First-principles data

| formula | symmetry | theory | remark | result |
|---|---|---|---|---|
| SnSF₂ | P4/mmm | DFT-r2SCAN | - | θD from elastic constants 382.6 K |
| Ni₈In₂Se | P4/mmm | AM05 | doubtful: it includes the strain energy of another functional's geometry | ΔEf -0.12 eV per atom |